First-principles data

formula; symmetry; theory; remark; result
CaFeMoSb2P6O24; R3; r2SCAN+U; -; "maximum local moment m_max 4.05 μ_B; magnetisation μ_0M 0.05 T; min(E_non-FM) − E_FM -10 meV per magnetic atom"
SnCo2Pa; Fm-3m; r2SCAN; -; "maximum local moment m_max 1.50 μ_B; magnetisation μ_0M 0.47 T; spin polarization ratio at the Fermi energy (absolute value) 9 %; min(E_non-FM) − E_FM 159 meV per magnetic atom"
NaFe4Ge2; P42/mnm; r2SCAN; the magnetic order is undecided; "maximum local moment m_max 2.76 μ_B; magnetisation μ_0M 0.00 T; spin polarization ratio at the Fermi energy (absolute value) 0.00 %; min(E_non-FM) − E_FM -4 meV per magnetic atom"
IrLa2As2; P6_3/mmc; r2SCAN+rVV10; the magnetic order is undecided; "maximum local moment m_max 0.13 μ_B; magnetisation μ_0M 0.02 T; spin polarization ratio at the Fermi energy (absolute value) 25 %; min(E_non-FM) − E_FM 4 meV per magnetic atom"